DFT results

r2SCAN meta-GGA run on Mg2Zn4S5Te [P3] finished: formation energy per atom = -1.1 eV per atom
mTASK run on LaYCo [Immm] finished: DOS within ~0.2 eV of EF = 0.683 states/eV per atom
TASK run on BaAg2SnS4 [I222] finished: theoretical energy gap = 1.6 eV; vs experimental value: band gap = 1.88 eV (orthorhombic, single crystal)
GGA-PBEsol run on CrGe2 [I4/mmm], keeping the CrSi2 lattice finished: DOS within ~0.2 eV of EF = 0.172 states/eV per atom, average Fermi velocity = 2.734 10⁵ m/s
HSE06 hybrid DFT run on MgZr2Ge [P4/mmm] finished: Debye temperature ΘD from the average sound velocity = 352.7 K
DFT-LDA run on YPdAu4 [F-43m] finished: DOS within ~0.2 eV of EF = 0.545 states/eV per atom
SevenNet-l3i5 (machine-learned potential) run on cadmium silicon diphosphide (CdSiP2) [I-42d], biaxially strained by -1% in the (100) plane finished: volume per atom = 22 Å³ per atom
GGA-PBEsol run on monoclinic H2CdO2, biaxially strained by +1% in the (001) plane finished: strain energy per atom = 0.430 meV/atom, average in-plane normal stress (+ tensile, − compressive) = 0.707 GPa
GGA-PBEsol run on Na2ZnO2 [I4/mmm] finished: CBM effective mass = 0.49 m_0
GGA-PBEsol run on Ta4P4Te3Se [C2] (remark: doubtful: it relaxed to a cell whose proportions differ from the given one's by over 8%) finished: volume per atom = 19 Å³ per atom
r²SCAN+rVV10 run on Zr3STe5 [P3m1] finished: elastic stiffness coefficient c33 = 35.77 GPa, elastic stiffness coefficient c44 = 12.70 GPa, Poisson's ratio from the Hill-averaged bulk and shear moduli = 0.216
DSH run on beryllium telluride (BeTe) [P4_2/mnm] finished: theoretical smallest direct gap = 3.217 eV; vs experimental value: BeTe (zinc blende, F-43m): smallest direct gap = 4.1 eV (300 K, optical reflection)
HSE06 hybrid DFT run on Cu4S3O [I-42m], pressure: 2.5 GPa finished: theoretical energy gap = 0.0 eV
DFT-LDA run on Ca3SSe2 [P-3m1] finished: CBM effective mass = 0.37 m_0
GGA-PBEsol run on Mg2Cd3S3Se2 [R3m], biaxially strained by -1.5% in the (0001) plane finished: strain energy per atom = 3.299 meV/atom, average in-plane normal stress (+ tensile, − compressive) = -1.406 GPa
HSE06 hybrid DFT run on Cs4AuHCl2 [P2/m], uniaxial strain ∥ [010]: +1.5% (remark: without LO-TO splitting) finished: highest optical phonon frequency at Γ = 388 1/cm
HSE06 hybrid DFT run on LuAl [Pm-3m] finished: formation energy per atom = -0.4 eV per atom
GGA-PBEsol run on Be2SnSiP4 [I-4] finished: hole effective mass (harmonic mean over directions) = 0.258 m_0, G_VRH = 58.62 GPa, Young's modulus (Voigt–Reuss–Hill average) = 143.7 GPa, elastic stiffness coefficient c11 = 145.2 GPa, elastic stiffness coefficient c12 = 58.43 GPa
r2SCAN meta-GGA run on KNa2SbSe3S [Cm] (remark: without LO-TO splitting) finished: highest optical phonon frequency at Γ = 370 1/cm
DFT-LDA run on GaCl2I [C2/m] (remark: doubtful: it relaxed to a cell whose proportions differ from the given one's by over 8%) finished: wavenumber of the lowest-lying optical phonon at the Brillouin zone centre (negative if imaginary) = 38.35 1/cm
HSE06 hybrid DFT run on Hf6CuAg5 [Cmm2] finished: volume per atom = 19 Å³ per atom
mBEEF run on SrPtCu [P-6m2] finished: formation energy per atom = -0.6 eV per atom
HSE06 hybrid DFT run on Ge3Se [Cmcm] finished: formation energy per atom = 0.3 eV per atom
HSE06 hybrid DFT run on Rb3PSe4 [I-43m], keeping the Rb3SbSe4 lattice finished: average nearest-neighbor distance = 2.679 Å, average P-site bond length (4 nearest neighbors) = 2.220 Å